First-principles data

compound, case, functional, remark, mixing energy relative to isostructural MoSe₂ and MoS₂ sheets [meV atom⁻¹]
Mo3Se5S, sheet, PET-OMAD-S (machine-learned potential), doubtful: the cell and its end members may not have kept one structure, -0.620
Mo3SeS5, sheet, PBEsol, doubtful: it includes the strain energy of another functional's geometry, -0.563
MoSeS, free-standing 2D crystal, WC, doubtful: it includes the strain energy of another functional's geometry, -1.741